Compound, Space group, Method, Remark, ΔE_mix vs. Immm ZrAsSe and Immm ZrBiSe [meV atom⁻¹]
Zr4Bi3AsSe4, "Cm, No. 8", OFR2, doubtful: it includes the strain energy of another functional's geometry, 7.969